Simulation summary

K2BaMgP2 (space group P-4m2) / HSEsol / calculated band gap: 1.07 eV
ordered Ba0.5Ca0.5CuGa (space group P-3m1) / HSE / calculated band gap: 0.00 eV
HgZn2Sn2Te5 (space group Imm2) / HSE / calculated band gap: 0.00 eV
Rb2NaRhI5Br (space group Cm) / TASK / calculated band gap: 1.80 eV
YBr3 (space group C2/m) / SOGGA11-X / calculated band gap: 6.71 eV
Co2NiAl (space group P4/mmm), at 12 GPa / PBEsol+DMFT / calculated band gap: 0.00 eV
SiGe2P4 (space group Fd-3m) / r²SCAN / calculated band gap: 0.00 eV
Ta5V (space group P4/mmm), under uniaxial strain of -1.5% in the [110] direction / GGA-PBEsol / calculated band gap: 0.00 eV